With r2SCAN meta-GGA, we obtain for VIr7 (Fm-3m) a mean density of states in a window of roughly ±0.4 eV centred on EF of 0.760 states/eV per atom. Calculations on Ge₂Si₃ (C2/c) with HSEsol yield a calculated energy gap of 1.02 eV. With optB86b-vdW, we obtain for CaRh₂Si₂ (I4/mmm) a mean density of states in a window of roughly ±0.4 eV centred on EF of 0.358 states/eV per atom. With rev-vdW-DF2, we obtain for the neutral point defect Fᵢ in InGa₅PAs₅ (Pm) (supercell size: 24 atoms, reference: pure elements) (remark: doubtful: it includes the strain energy of another functional's geometry) an E_form of -1.83 eV. With r2SCAN meta-GGA, we obtain for a (101̄0)-oriented CoPt₂ surface (P6̄2m) (12.6 Å thin film) a calculated energy gap of 0.00 eV. Calculations on the (11-20) surface of CoNiCu2 (P3m1) (3.7 Å film) with HSE06 hybrid DFT yield a net magnetization of 0.71 μB/atom. Calculations on S substituting for P (next to 3 Ga and 1 In) in In4Ga4P3As5 (P3m1) (1 in 9) with HSE06 hybrid DFT (remark: doubtful: it includes the strain energy of another functional's geometry) yield a ΔE_sub of 0.43 eV. With r2SCAN meta-GGA, we obtain for the neutral point defect Va_{Al} in Mn₄AlSnC₂ (P6̄m2) (32 atoms per supercell) (remark: not the ground state; doubtful) a total magnetization of the cell of 41.34 μ_B.